DFT results

Task: estimate the DFT (r2SCAN) result for CoTa4C2 (space group P63/mmc, hexagonal).
Answer: density ρ 14.10 g/cm³, energy above the lowest-energy combination of other phases 123 meV/atom, crystal binding energy relative to isolated atoms 7.87 eV atom⁻¹ and density of states at the Fermi level 0.32 per eV per atom

Q: What does DFT (r2SCAN) give for ZrPrN2 (space group R-3m, rhombohedral)?
A: The density ρ is 7.50 g/cm³, the energy above the lowest-energy combination of other phases is -9 meV/atom and the density of states at the Fermi level is 0.25 per eV per atom.

Task: estimate the DFT (r2SCAN) result for In3AgAs2Te2 (space group P-4m2, tetragonal).
Answer: density ρ 5.71 g/cm³, energy above the lowest-energy combination of other phases 11 meV/atom, crystal binding energy relative to isolated atoms 2.91 eV atom⁻¹ and density of states at the Fermi level 0.00 per eV per atom

Q: What does rev-vdW-DF2 give for Ba2PdGa (space group R3m)?
A: The density ρ is 5.04 g/cm³, the energy above the lowest-energy combination of other phases is 6 meV/atom and the density of states at the Fermi level is 1.10 per eV per atom.